Computed values

## methylated amorphous SiO2 with 2.8 Si-CH3/nm² and 1.4 OH/nm² (model of SiOCH), reaction O-[C3H9Si]* + Ru(acac)2(CO)2 → O-Ru(acac)(CO)2* + [C3H9Si]acac (Ru(acac)2(CO)2 = bis(acetylacetonato)dicarbonylruthenium) at a full inhibitor layer of (dimethylamino)trimethylsilane (bound by SiMe3(NMe2) + H* → SiC3H9* + C2H7N; 0.7 per nm²), 1.45 nm² supercell, gas pressure 10 Pa
transition-state theory on HSE06-D3(BJ)//r2SCAN+rVV10 results
remark: not checked against measurements; one patch of a glass that a learned potential made; the slab may have a lower form; with estimated vibrations
lg(r_net / s⁻¹) per site, competing pathways excluded, T = 150 °C: -34.4
lg(r_net / s⁻¹) per site, competing pathways excluded, T = 250 °C: -28.4
lg(r_net / s⁻¹) per site, competing pathways excluded, T = 350 °C: -24.4

## gaseous HfCl4(OMe2), name: tetrachloro(dimethyl ether)hafnium
ωB97M-V//ωB97X-D3(BJ) results
remark: not checked against measurements
vertical ionization energy: 10.96 eV
adiabatic ionization potential: 9.82 eV
vertical first electron affinity: 0.36 eV
adiabatic electron affinity: 0.75 eV
anion VDE: 1.55 eV

## amorphous Si3N4 surface terminated with 4.3 NH2 and 4.3 NH per nm², etch step (*N)3Si(NH2) + HF(g) + H2O(g) → (*N)2SiF(NH2) + *NH + H2O(g) (HF breaking the Si-N back bond, with H2O as the proton's relay), at the Si atom initially coordinated to four N atoms at 1.72, 1.75, 1.77 and 1.77 Å, breaking the 1.77 Å bond, 1.16 nm² supercell
HSE06-D3(BJ)//r2SCAN+rVV10 with a ωB97M-V cluster correction results
remark: not checked against measurements; one patch of a glass that a learned potential made; one site of one small amorphous model; the surface is metastable, as it has a lower form
co-adsorption energy of the two reactant molecules (negative if bound): -1.21 eV

## *SiH2Cl2 → *SiH2Cl + *Cl over Ni(111)
harmonic transition-state theory on r2SCAN+rVV10//rev-vdW-DF2 results
remark: the same calculation in rev-vdW-DF2 missed its lab check on barriers; it probably has a faster way to split; only an estimate, as no saddle converged; a reactant or product has no intact minimum
log10 of the reverse rate coefficient in s⁻¹ per surface site at 300 °C, for unit coverages of the reacting species: -7.9

## an isolated pair of neutral Se and Lu atoms, lowest electronic state found, classical scattering by the repulsive part of the potential, by centre-of-mass energy
scalar-relativistic PBE0 results
remark: not checked against measurements
σ_m at 100 eV: 4.76 Å²
σ_m at 300 eV: 3.02 Å²
σ_m at 1000 eV: 1.70 Å²
σ_m at 3000 eV: 0.950 Å²

## tetragonal (P42/nmc) ZrO2 with Mn on 6.25% of the cation sites and compensating vacancies on 3.12% of the O sites, stress-free, one quasi-random Zr30Mn2O62 cell
DFT (PBEsol) results
remark: the same calculation in r2SCAN+rVV10 missed its lab check
E − E_Pca2_1: -8.4 meV per formula unit

## adsorbed cyclic CCCH2CHCCCHCH on the IrAl(110) surface exposing both Al and Ir
RPBE//rev-vdW-DF2 results
remark: the same calculation in rev-vdW-DF2 missed its lab check
formation energy (reference species: CH4(g), H2(g)): 12.11 eV

## SiH2OH/W(110) adsorption system
rev-vdW-DF2 results
remark: this method missed its lab check
ΔE_f (vs. H2O(g), SiH4(g), H2(g)): -3.09 eV